Crystal & System & Method & Remark & Result \\
\hline
bilayer of GaSe-type Ga2SSe (Se-Ga-Ga-S from the bottom) on ZrS2 midway between AbC AccA and AbC BaaB stacking & sites lettered from the bottom, anions in capitals, strained to a common lattice & HSE06-D3(BJ) on r2SCAN+rVV10 geometries & not checked against measurements; sensitive to the layer spacing, which this method didn't relax & energy relative to AbC AccA stacking 28.17 meV per unit cell \\
antiparallel bilayer of GaSe-type AlS on HfS2 with its upper layer shifted 5/12 of the cell's long diagonal from AbC CbbC stacking & sites lettered from the bottom, anions in capitals, strained to a common lattice, AbC AccA is at 1/3 & r2SCAN+rVV10 & not checked against measurements & energy relative to AbC AccA stacking 8.01 meV per unit cell; interlayer spacing between the facing atomic planes 3.201 Å; electrostatic potential step (vacuum above minus below) 54.8 mV \\
bilayer of GaSe-type Ga2SeTe (Se-Ga-Ga-Te from the bottom) on SnSe2 midway between AbC AccA and AbC BaaB stacking & sites lettered from the bottom, anions in capitals, strained to a common lattice & HSE06-D3(BJ) on r2SCAN+rVV10 geometries & not checked against measurements; sensitive to the layer spacing, which this method didn't relax & energy relative to AbC AccA stacking 25.57 meV per unit cell \\